First-principles data

AuFeZr4 [P4/mcc] | r²SCAN | electronic DOS at the Fermi energy 0.65 per eV per atom
Co2Pr2SiC [Immm] | r²SCAN (remark: 4f moments left out) | logarithmic derivative of the magnetic moment with respect to volume 6.17 | bulk modulus −V(∂P/∂V) 99.6 GPa